We ran GLLB-SC on Cu2InScO4 [P-3m1, no. 164] and found that its calculated band gap is 2.09 eV. We ran PET-OMat-S (machine-learned potential) on Zr3Mn [P4/mmm] and found that its lowest optical phonon at the zone centre (negative if imaginary) is 75.84 cm⁻¹. We ran WC on ordered PtGe0.5Si0.5 [P21/c, no. 14] and found that its volume is 15.8 Å³ per atom. When dolomite-type SrB2SnO6 [R-3] is calculated with GGA-PBE, the static permittivity is 9.6.